[DFT (LDA)] Sr2BiTaO6 (P4/mmm): calculated bandgap energy = 0.00 eV
[PET-MAD-S 1.6+D3(BJ) (machine-learned potential)] LiCuZrS3 (Cmcm), (001) in-plane biaxial strain of +0.75%: strain energy = 0.846 meV per atom, ⟨σ_∥⟩ (tension positive) = 1.002 GPa
[DFT (r2SCAN)] Co2PdFe (P21/m): D(E) averaged from about 0.2 eV below to about 0.2 eV above E_F = 0.823 states/eV per atom, spin polarization near the Fermi level = -69.17 %, max. atomic spin moment m_s = 2.953 μ_B
[DFT (r2SCAN)] SnGe2O6 (C2): volume = 14.7 Å^3/atom
[PET-OMAD-S (machine-learned potential)] Li2VNbO6 (R-3): lowest ω_opt(Γ) (< 0 if imaginary) = -306.3 1/cm
[DFT (PBE)] Cu2InGaO4 (P-3m1): incompressibility = 130 GPa
[WC] RuSi2 (Fm-3m): volume = 15.0 Å^3/atom
[vdW-DF-cx] TaTiN2 (P-6m2): calculated bandgap energy = 0.00 eV
[MACE-MPA-0 (machine-learned potential)] ditantalum boride (P-3m1): formation energy per atom = -0.38 eV per atom
[LDA (VWN)] Mo2Se3Te (P3m1), (0001) in-plane biaxial strain of +0.75%: m_h* (harmonic average over directions) = 1.091 m0
[DFT (PBE)] ZrOHCl (Pmm2) (remark: doubtful): distance from oxygen to the closest atom in its first coordination shell = 0.991 Å, largest O–ligand distance in the first coordination shell = 0.991 Å
[DFT (LDA)] Ti2Pt2AlP (R3m): volume = 16.5 Å^3/atom
[PBE0] CdZn3Te4 (P3m1), uniaxially strained by +1.5% along [0001]: calculated minimum direct band gap = 2.241 eV
[PBE+D3] Bi6S2Se3Te4 (Cm): formation energy per atom = -0.30 eV per atom
[PET-OMat-S (machine-learned potential)] MnPtNi6 (P4/mmm): Voigt–Reuss–Hill shear modulus = 85.02 GPa, E_VRH = 220.9 GPa, single-crystal elastic constant C11 = 251.3 GPa, single-crystal elastic constant C12 = 154.6 GPa, single-crystal elastic constant C13 = 146.5 GPa, single-crystal elastic constant C33 = 250.6 GPa
[DFT (r2SCAN)] Al2AsSb (Pmn21) (remark: without LO-TO splitting): highest-frequency Γ mode without LO–TO splitting = 368 1/cm
[DFT (PBEsol)] Al5PAsSb3 (R3m): volume = 26.1 Å^3/atom
[revPBE+D3(BJ)] Mg4As2Se (P-6m2) (remark: without LO-TO splitting): highest-frequency Γ mode without LO–TO splitting = 436 1/cm
[MS2] copper aluminum disulfide (P63/mmc) (remark: doubtful: it includes the strain energy of another functional's geometry): formation energy per atom = -0.76 eV per atom
[PBE+D3(BJ)] Mo2S3Se (P3m1): lowest ω_opt(Γ) (< 0 if imaginary) = 34.71 1/cm, average high-frequency dielectric constant = 13.28, zero-frequency electronic refractive index (directional average) = 3.644
[DFT (PBE)] Si3C2Ge (Imm2), -2% biaxial strain in the (001) plane: volume = 13.1 Å^3/atom
[DFT (PBEsol)] HfZr3O8 (Cmmm): average electron effective mass = 0.79 m0
[r2SCAN+rVV10] Ni4SiGe3 (Cm): formation energy per atom = -0.29 eV per atom
[PBE+U] Mn3FeP4O16 (Pm): volume = 12.1 Å^3/atom